Formula & Space group & System & lab value & Method & Calculated band gap [eV] \\
\hline
ZnS & #156 & biaxially strained by -2% in the (11$\bar{2}$0) plane & unstrained ZnS (phase not stated): band gap 3.54 eV (bulk) & hybrid DFT (HSE06) & 3.44 \\
Ni$_5$Fe & #10 & - & - & PBEsol+SOC & 0.00 \\
InSc$_2$YN$_4$ & #47 & +2.25% biaxial strain parallel to (010), zero out-of-plane strain & - & sX-LDA & 1.51 \\
Cd2Zn3Se2Te3 & R3m & - & - & hybrid DFT (HSE06) & 1.12 \\